CrRu5 (Cmmm, No. 65); PET-OMat-S (machine-learned potential); formation energy: 0.12 eV/atom
V2Rh3 (Immm, No. 71); MS-B86bl; formation energy: -0.40 eV/atom
Tl2Ga2AlSb5 (R3m, No. 160); LDA; volume: 31.0 Å³/atom
CoPt4 (I4/m, No. 87); HSE06; volume: 14.8 Å³/atom
ErNbSi (P4/nmm, No. 129); HSE06; computed band gap: 0.00 eV
Ti4TaNbMo6 (Cm, No. 8); HSE06; computed band gap: 0.00 eV
Zr2MgAl (Pmmm, No. 47); MS-B86bl; formation energy: -0.19 eV/atom
Zr2MoPd (P4/mmm, No. 123); HSE06; volume: 18.4 Å³/atom
MgPb2Se3 (P-3m1, No. 164), +2.4% biaxial strain in the (0001) plane; r2SCAN; electron effective mass: 0.17 m_e
ZrTi3C2S2 (P3m1); PBEsol; resistivity at 300 K: 15.4 μΩ cm
LaBiO2S (P21/m, No. 11); PBEsol; shear modulus (Hill average): 24.56 GPa; Young's modulus (Hill average): 66.86 GPa; highest zone-centre vibration of the computed cell: 442.2 cm⁻¹; Poisson's ratio (Hill average): 0.361; longitudinal speed of sound in a polycrystal: 4.030 km/s; transverse speed of sound in a polycrystal: 1.880 km/s
CsRbAu2Cl2F4 (Cm); PBEsol+D3(BJ); electron effective mass: 3.89 m_e
Ca2Au2AsSb (P3m1); HSE06; computed band gap: 0.00 eV
Ge3Se4O2 (P1), -1.2% biaxial strain in the (010) plane; DD-r2SCANH; computed band gap: 2.57 eV
BaCaOS (P63mc, No. 186); SevenNet-0 (machine-learned potential); volume: 26.5 Å³/atom
LiTi2C (R3m, No. 160); HSE06; computed band gap: 0.00 eV
ScGaAl2N4 (Cmmm, No. 65); HLE17; hole mass (harmonic mean over directions): 0.658 m_e
K3P (P63/mmc), +3.6% biaxial strain in the (0001) plane; r2SCAN; computed band gap: 0.53 eV
rhombohedral Al4C3 (R-3m), -2% biaxial strain in the (10-10) plane; DD-r2SCANH; computed band gap: 2.19 eV [expt.: unstrained Al4C3 (R-3m): band gap = 3.0 eV (approximate value)]
HgTe (P42/mnm, No. 136), +1.5% biaxial strain in the (001) plane; PBE0; energy relative to the unstrained cell: 2.821 meV/atom; mean in-plane stress, positive in tension: 0.810 GPa
CsKPdGe2 (P-6m2, No. 187), -1% biaxial strain in the (10-10) plane; r2SCAN (remark: without LO-TO splitting); highest zone-center phonon: 413 cm-1
Ba2BiNbO6 (C2/m); PBEsol; bulk modulus: 133 GPa
BeCd3Se2Te2 (Cmm2, No. 35); r2SCAN; density: 5.527 g/cm³; mean distance to the nearest neighbour: 2.489 Å; lattice constant a: 8.588 Å; lattice constant b: 8.731 Å; lattice constant c: 6.086 Å; mean distance from the Be site to its 4 nearest neighbours: 2.388 Å
HfZrIr4Ga2 (Cmmm, No. 65); HSE06; volume: 15.6 Å³/atom